Computed values

A technetium substitutional on zirconium in baddeleyite (zirconium dioxide) (charge +1, spin 1, about C1 symmetry, nucleus: Zr with 7 O at 2.04 to 2.28 Å, 3.43 Å from the atom with the most spin) was studied in PBEsol on HSE06 geometries (remark: hardly checked against measurements for such a metal; the isotropic part lacks core polarization), where its axial hyperfine parameter b of ⁹¹Zr (defined by A∥ = a + 2b) equals -0.91 MHz.
La on Zr's site next to interstitial H in HfZrO4 (Pc) (polar orthorhombic phase, Hf and Zr in alternate (001) planes, charge +1, spin 1/2, about C1 symmetry, nucleus: Zr with 7 O at 2.02 to 2.27 Å, 2.12 Å from the atom with the most spin) was studied in r2SCAN on HSE06 geometries (remark: a lower, rearranged state exists; the isotropic part lacks core polarization; in a test radical the isotropic part was over 25% off the all-electron value), where its axial hyperfine parameter b of ⁹¹Zr (defined by A∥ = a + 2b) equals -0.82 MHz.